formula & symmetry & case & theory & computed smallest direct gap [eV] & lab value \\
\hline
yttrium sesquisulfide (Y$_2$S$_3$) & C2/c & - & TASK & 3.004 & Y2S3 (monoclinic, P21/m): band gap 2.58 eV \\
RhScBr$_6$ & C2 & same cell size and shape as RhAlBr$_6$ & HSE06+D3 & 3.073 & - \\